First-principles data

C14H10N4O4 (space group P-1, #2) (at a pressure of 1.5 GPa) was studied in HSE06+D3, where its calculated minimum direct energy gap equals 4.187 eV.